crystal & symmetry & system & functional & result \\
\hline
Ir2LaB2N & I4/mmm, tetragonal & under uniaxial strain of -0.8% in the [001] direction & hybrid DFT (HSE06) & wavenumber of the lowest-lying optical phonon at the Brillouin zone centre (negative if imaginary) 103.8 1/cm \\
Li3H2F & Immm, orthorhombic & - & hybrid DFT (HSE06) & wavenumber of the lowest-lying optical phonon at the Brillouin zone centre (negative if imaginary) 269.6 1/cm \\
SnB2ZrS3O3 & P1, triclinic & - & MACE-MPA-0 (machine-learned potential) & wavenumber of the lowest-lying optical phonon at the Brillouin zone centre (negative if imaginary) 48.31 1/cm \\
Al2Cu3Ag2 & C2/m, monoclinic & under uniaxial strain of -1% in the [001] direction & PET-MAD-S 1.6 (machine-learned potential) & wavenumber of the lowest-lying optical phonon at the Brillouin zone centre (negative if imaginary) 91.94 1/cm \\
InBr2I & P-1, triclinic & under an applied pressure of 2 GPa & DFT (LDA) & wavenumber of the lowest-lying optical phonon at the Brillouin zone centre (negative if imaginary) 43.00 1/cm \\
AlAgCu4 & F-43m & - & PET-OMAD-S (machine-learned potential) & wavenumber of the lowest-lying optical phonon at the Brillouin zone centre (negative if imaginary) 36.85 1/cm \\
RbZnP & P-6m2 & - & DFT (PBEsol) & wavenumber of the lowest-lying optical phonon at the Brillouin zone centre (negative if imaginary) 79.13 1/cm; direction-averaged lattice contribution to the thermal conductivity at 300 K 4.568 W m⁻¹ K⁻¹; lattice thermal conductivity perpendicular to the c axis at 300 K 5.881 W m⁻¹ K⁻¹; κL along the c axis at 300 K 1.942 W m⁻¹ K⁻¹; Tr(κL)/3 at 300 K with zero isotopic mass variance 4.782 W m⁻¹ K⁻¹ \\
NiZnLa2Sb2 & P-6m2, hexagonal & - & PET-OMat-S (machine-learned potential) & wavenumber of the lowest-lying optical phonon at the Brillouin zone centre (negative if imaginary) -54.34 1/cm \\